First-principles data

Task: estimate the PBEsol result for the point defect Hf_Ta (site 1 of 3) in Zr2Ta5C7 in P-1 (1/10 substitution).
Answer: DOS near EF (about ±0.4 eV) 0.285 states/eV per atom

Q: What does WC give for LaB12 in Fm-3m?
A: The DOS near EF (about ±0.4 eV) is 0.087 states/eV per atom.

Q: What does PBE give for Sb substituting for Nb (site 3 of 3) in Nb3MoN4 in Pmm2 (8.33% Sb)?
A: The DOS near EF (about ±0.4 eV) is 0.283 states/eV per atom.

Task: estimate the r2SCAN result for the point defect N_i^0 in CuAl2-type AgIn2 (24-atom supercell).
Answer: DOS near EF (about ±0.4 eV) 0.373 states/eV per atom

Task: estimate the vdW-DF-cx result for the point defect Co_In in thiospinel FeIn2S4 (25% Co doping).
Answer: DOS near EF (about ±0.4 eV) 0.535 states/eV per atom, spin polarisation near the Fermi level -51.18 %, total spin magnetic moment of the cell 7.997 μB and largest local magnetic moment (spin contribution) 3.301 μB

Task: estimate the rev-vdW-DF2 result for rutile-type RuO2.
Answer: DOS near EF (about ±0.4 eV) 0.644 states/eV per atom

Task: estimate the LDA result for Nb2W3Mo2 in Fmm2.
Answer: DOS near EF (about ±0.4 eV) 0.584 states/eV per atom

Q: What does PBEsol give for the point defect Hf_Ti (site 3 of 3) in Ti5NbRu6 in I4/mmm (10% Hf doping)?
A: The DOS near EF (about ±0.4 eV) is 0.547 states/eV per atom.

Q: What does WC give for ordered W0.75Mo0.25N in P3m1?
A: The DOS near EF (about ±0.4 eV) is 0.684 states/eV per atom.

Q: What does rev-vdW-DF2 give for the point defect V_Te^0 (next to 3 W) in TaWTe4 in P-6m2 (24-atom supercell) (remark: doubtful)?
A: The DOS near EF (about ±0.4 eV) is 0.533 states/eV per atom.

Task: estimate the PBEsol result for the point defect W_Zr in D023 ZrAl3 in I4/mmm (25% W doping).
Answer: DOS near EF (about ±0.4 eV) 0.353 states/eV per atom

Task: estimate the r2SCAN result for the point defect Hg_In in InAg3O2 in R-3m (1/4 substitution).
Answer: DOS near EF (about ±0.4 eV) 0.115 states/eV per atom

Task: estimate the r2SCAN result for the point defect N_O (3-fold site) in monoclinic BaBiO3 in C2/m (8.33% N doping).
Answer: DOS near EF (about ±0.4 eV) 0.107 states/eV per atom

Task: estimate the PBEsol result for Zr substituting for Ti (site 3 of 3) in Ti3Ta3Al2C4 in P3m1 (1 in 12).
Answer: DOS near EF (about ±0.4 eV) 0.337 states/eV per atom

Task: estimate the WC result for VWN2 in P-6m2.
Answer: DOS near EF (about ±0.4 eV) 0.459 states/eV per atom

Q: What does PBE give for the point defect V_As^0 (site 1 of 4) in Ga2NAs in Cm (32-atom supercell) (remark: doubtful)?
A: The DOS near EF (about ±0.4 eV) is 0.121 states/eV per atom.

Q: What does LDA give for Sr substituting for Rb in CsRbSb2O6 in Fm-3m (1 in 4)?
A: The DOS near EF (about ±0.4 eV) is 0.087 states/eV per atom.

Task: estimate the PBEsol result for Hf3Zr4ON6 in P-1 (closely spaced impurity pair).
Answer: DOS near EF (about ±0.4 eV) 0.327 states/eV per atom

Task: estimate the WC result for Zn substituting for Si (site 3 of 4) in TiVSi4 in P21/m (12.5% Zn).
Answer: DOS near EF (about ±0.4 eV) 0.368 states/eV per atom

Q: What does PBEsol give for the point defect Ru_Pd in Pd (1/27 substitution)?
A: The DOS near EF (about ±0.4 eV) is 1.596 states/eV per atom.

Q: What does revTPSS give for NiAg3In2 in Pm?
A: The DOS near EF (about ±0.4 eV) is 0.406 states/eV per atom.

Q: What does PBEsol give for the point defect N_C in Ti2C in I4_1/amd (1/8 substitution)?
A: The DOS near EF (about ±0.4 eV) is 0.523 states/eV per atom.

Task: estimate the r2SCAN result for the point defect Cd_Al in LaNi4Al in P-6m2 (1/6 substitution).
Answer: DOS near EF (about ±0.4 eV) 0.659 states/eV per atom

Task: estimate the LDA result for V substituting for Zr in ZrMoS4 in P-6m2 (1 in 4).
Answer: DOS near EF (about ±0.4 eV) 0.291 states/eV per atom, spin polarisation near the Fermi level 19.51 %, total spin magnetic moment of the cell 1.089 μB and largest local magnetic moment (spin contribution) 0.622 μB

Task: estimate the r2SCAN result for B substituting for C in TiNbCN in P3m1 (25% B).
Answer: DOS near EF (about ±0.4 eV) 0.630 states/eV per atom

Q: What does PBEsol give for Na2CuTiS4 in P-6m2?
A: The DOS near EF (about ±0.4 eV) is 0.537 states/eV per atom.

Q: What does r2SCAN give for Hf2Zr2CN3 in R-3m?
A: The DOS near EF (about ±0.4 eV) is 0.272 states/eV per atom.

Task: estimate the PBE result for SrSn2Pb in P4/mmm (remark: doubtful).
Answer: DOS near EF (about ±0.4 eV) 0.490 states/eV per atom

Q: What does LDA give for Ta2NbSi6 in C222?
A: The DOS near EF (about ±0.4 eV) is 0.308 states/eV per atom.

Q: What does LDA give for the point defect Sn_Tl in Li5TlIn in R3m (1/4 substitution)?
A: The DOS near EF (about ±0.4 eV) is 0.305 states/eV per atom.

Task: estimate the LDA result for SnMoSe4 in P2_1/m.
Answer: DOS near EF (about ±0.4 eV) 0.392 states/eV per atom

Q: What does PBEsol give for the point defect Cu_Al^0 (next to 9 Al and 3 Cu) in CuAl3 in C2/m (48-atom supercell)?
A: The DOS near EF (about ±0.4 eV) is 0.341 states/eV per atom.